formula, space group, functional, real part of the dielectric constant at a wavelength of 633 nm, imaginary dielectric function ε2(633 nm)
BiInO₆Ta, #102, r2SCAN meta-GGA, 6.0, 3.0
Au₂Sr, #141, r2SCAN meta-GGA, 0.85, 11
RuRh3Ga4, P4/mmm, r2SCAN meta-GGA, 4.9, 16
ZrCo4Ga, F-43m, r2SCAN meta-GGA, -0.86, 33
Bi₃GaZr₂, #115, r2SCAN meta-GGA, 14, 20
Ag₆Ca₁₂Ga, #204, r2SCAN meta-GGA, -8.8, 11
LaRhSr, #156, r2SCAN+rVV10, 0.20, 14
Ba₂MgZn₂, #15, r2SCAN meta-GGA, -9.6, 9.6
Y2PdGa2, C2/m, r2SCAN meta-GGA, -5.1, 12
Cu₅La₂Ni₅, #47, r2SCAN meta-GGA, -6.5, 20
ScMnFeC2, I-4m2, r2SCAN meta-GGA, 3.6, 18
PdSb₂Y₂, #186, r2SCAN+rVV10, 7.0, 18